{"compound": "Ta(110)/SnSe2(0001)", "method": "r2SCAN+rVV10", "remark": "this method failed a lab check: work of separation", "work of separation per unit area [J/m^2]": 3.59}
{"compound": "Pm-3m LaB6(111) on Pm-3m HfRu(111)", "method": "r2SCAN+rVV10", "work of separation per unit area [J/m^2]": 2.99, "shortest distance across the interface [Å]": 2.11, "contact potential across the interface [eV]": -0.42}
{"compound": "Hf(0001)/Bi2Se3(0001)", "method": "r2SCAN+rVV10", "remark": "this method failed a lab check: work of separation", "work of separation per unit area [J/m^2]": 2.75}
{"compound": "VFeSb(110)/Ca3SnO(110)", "method": "r2SCAN+rVV10", "work of separation per unit area [J/m^2]": 1.36, "shortest distance across the interface [Å]": 2.51, "interface dipole barrier [eV]": 2.21}